Calculated properties

Crystal	Space group	Case	Method	Remark	Result
amorphous SiO2 with 4.1 OH per nm²	-	reaction OH* + Si(nBu)(OH)3 → C4H11O3Si* + H2O (Si(nBu)(OH)3 = butyltrihydroxysilane), 1.45 nm² cell, gas at 10 Pa	transition-state theory on optB88-vdW//r2SCAN+rVV10	r2SCAN+rVV10 missed its lab check on sticking probabilities; one patch of a glass that a learned potential made; the adsorbed and transition states count from slightly different forms of the surface; the reference surface relaxed to a lower form; the slab has a lower form; with estimated vibrations	Arrhenius activation energy of the reaction from the adsorbed state (250 °C) 1.37 eV; log10 of the rate constant of the reaction from the adsorbed state in s⁻¹ (250 °C) 0.2
gaseous SbBr2⁻	-	triplet, anion of: antimony dibromide	ωB97M-V//ωB97X-D3(BJ)	a ground state's spin is unsure	electronic energy of the singlet relative to the triplet -0.03 eV
monoclinic HfO2	P21/c	Al on Hf's site next to Si on Hf's site, charge -1, C1 symmetry	r²SCAN	-	mean distance from Si to 4 O neighbours (for the defect's Si) 1.661 Å; net spin moment 0 μB
gas-phase dissociation AlH(CF3)⁺ (rearranged) → AlH⁺ + CF3	-	-	ωB97M-V//ωB97X-D3(BJ)	not checked against measurements	dissociation energy at 0 K 3.97 eV
amorphous phase of In-Ga-Zn-O with 5:1:3 cation stoichiometry	-	O atom (bonded to 3 In; 2.69 Å from the defect) at an O vacancy (charge 0; the missing O was bonded to 4 In; nearest metals In at 1.8 Å, In at 2.2 Å, In at 2.3 Å, In at 2.5 Å and In at 3.7 Å)	r²SCAN	such values missed their lab check; a learned potential made the glass	quadrupole coupling C_Q of ¹⁷O 5.31 MHz; field-gradient asymmetry η 0.43
self-trapped-hole peroxide center with net charge +2 in amorphous In-Ga mixed oxide ([In]:[Ga] = 1:2)	-	location: within a few Å of O (VBM site), original bonds: In 2.02 Å, In 2.08 Å, In 2.12 Å, Fermi level: CBM, reference: defect-free film	HSE06	a learned potential made the glass; not checked against measurements, and a related check on crystals missed; one site in one model	formation energy (charge +2) 3.83 eV
amorphous phase of In-Ga-Zn-O with 1:4:1 cation stoichiometry	-	O atom (bonded to 2 Ga and 2 Zn; 3.61 Å from the defect) at interstitial H (charge -1; as a hydroxyl; nearest metals Ga at 2.4 Å, Ga at 2.4 Å, Ga at 2.5 Å, In at 2.7 Å and In at 2.9 Å)	HSE06 on r2SCAN geometries	such values missed their lab check; a learned potential made the glass; metals trap two of the electrons, and in HSE06 such forms are almost never as stable as charge +1; includes a lasting rearrangement of the glass	quadrupole coupling C_Q of ¹⁷O 2.80 MHz
freestanding (0001)-oriented film of wurtzite GaN (P63mc, 2 cation layers thick)	-	bare, faces named by its polarization as cut	r2SCAN+rVV10	not checked against measurements; the film left that phase as it relaxed, and what it became depends on the search; the k-mesh can miss a band edge	ionisation energy (polarization's positive face) 5.73 eV; ionisation energy (polarization's negative face) 5.73 eV; electron affinity (polarization's positive face) 2.77 eV; electron affinity (polarization's negative face) 2.77 eV; computed band gap (counting any surface states) 2.96 eV